Computed values

According to WC, rhombohedral Ga5Al3As8 [R3m] (ordered, space group R3m, 25% unlike pairs) (remark: doubtful: it includes the strain energy of another functional's geometry) has an energy relative to the R3m ordering with 38% unlike pairs of 0.010 meV per atom.
At the r2SCAN level, rhombohedral In3Ga5As8 [R3m] (ordered, space group R3m, 12% unlike pairs) shows an energy relative to the R3m ordering with 38% unlike pairs of -1.130 meV per atom.